DFT results

Within LDA on r²SCAN+rVV10 geometries, a free-standing (001) film of 6 cation layers cut from antipolar orthorhombic (Pbca) Hf0.5Zr0.5O2 (indexed on a 10.0 × 5.2 × 5.1 Å cell, Hf and Zr in alternate planes, with 2 × (O replaced by NH) on each face per 53 Å² cell) (remark: not checked against measurements; sensitive to the arrangement of H) is found to have a magnitude of the vacuum-level offset between the two faces of 0.00 eV.